First-principles data

Task: estimate the r2SCAN+U result for LiNbO3-type FeInO3.
Answer: net spin moment 0.0 Bohr magnetons per atom